Simulation summary

Task: estimate the LDA result for trigonal Mn3Se4Te2 (P3m1).
Answer: N(E) within ~0.4 eV of EF 0.485 states/eV per atom, spin polarization near the Fermi level 28.46 % and highest spin magnetic moment among all atomic sites 3.605 μ_B